Computed values

gas-phase reaction AlCl3(NH3) → AlCl3 + NH3 / ωB97M(2)//PBE0-D3(BJ) (remark: this method missed its lab check) / BDE at 298 K: 155.3 kJ/mol
Pca2_1 Hf0.5Zr0.5O2 (010) slab in vacuum (2 cation layers), polar axis c, Hf and Zr in alternate planes, in-plane lattice relaxed, with areas as cut, bare / r²SCAN+rVV10 (remark: not checked against measurements) / total energy of the corresponding bulk phase relative to the bulk m-phase (P21/c): 38.7 meV per cation
clean (10-10) surface of AlN, surface Al atom (bonded to 3 N, and to F of the adsorbate; 0.1 Å above the adsorbate-free surface's top heavy atom) beside reacted HF (split into F (on Al) and H (on N)), adsorption density 1.08 nm⁻² / HSE06 ΔSCF on r²SCAN+rVV10 geometries (remark: its lab check passed, but had no case like this; other products may be lower) / Al 2p3/2 chemical shift referenced to the substrate's own Al 2p3/2 line: 0.69 eV
hydroxylated tetragonal SrTiO3(001), SrO-ended, with 3.3 OH that bridge two Sr and 3.3 lattice OH per nm², band of the bend of OH bonded to two Sr (mixed with the skeletal bend at OH bonded to two Sr and Ti; 5 modes per cell), supercell cross-section 1.2 nm² / DFT-PBEsol (remark: such values missed their lab check in r2SCAN+rVV10; the real surface's full reconstruction is left out) / mean harmonic wavenumber weighted by IR intensity: 471 cm^-1